## Li2Ni12As7 (space group P-6), face: (0 0 1)
r2SCAN+rVV10 results
contribution of {0001} to the surface area of the equilibrium crystal shape (ECS): 0.0 %

## PtAg (space group P-6m2), face: (0 0 1)
r2SCAN results
contribution of {0001} to the surface area of the equilibrium crystal shape (ECS): 13 %

## Tm6ZnSb2 (space group P-62m), face: (0 0 1)
r2SCAN results
contribution of {0001} to the surface area of the equilibrium crystal shape (ECS): 6 %

## ScTe (scandium monotelluride) (space group P63/mmc)
r2SCAN+rVV10 results
contribution of {0001} to the surface area of the equilibrium crystal shape (ECS): 0.0 %

## Mg2Ti2C (space group P-3m1), face: (0 0 1)
r2SCAN results
contribution of {0001} to the surface area of the equilibrium crystal shape (ECS): 33 %

## MgCu (space group P63/mmc), face: (0 0 1)
r2SCAN results
contribution of {0001} to the surface area of the equilibrium crystal shape (ECS): 2 %

## DyAl2Si2 (space group P-3m1), face: (0 0 1)
r2SCAN+rVV10 results
contribution of {0001} to the surface area of the equilibrium crystal shape (ECS): 6 %

## Ag2Pt2Ti2O9 (space group P-3c1), face: (0 0 1)
r2SCAN results
contribution of {0001} to the surface area of the equilibrium crystal shape (ECS): 45 %

## Dy2NH2 (space group P-3m1), face: (0 0 1)
r2SCAN+rVV10 results
contribution of {0001} to the surface area of the equilibrium crystal shape (ECS): 29 %

## Mg2Hf2C (space group P-3m1), face: (0 0 1)
r2SCAN results
contribution of {0001} to the surface area of the equilibrium crystal shape (ECS): 36 %

## trigonal barium silicide, face: (0 0 1)
r2SCAN+rVV10 results
contribution of {0001} to the surface area of the equilibrium crystal shape (ECS): 0.0 %

## LiAsTeO6 (space group P-31c), face: (0 0 1)
r2SCAN results
contribution of {0001} to the surface area of the equilibrium crystal shape (ECS): 54 %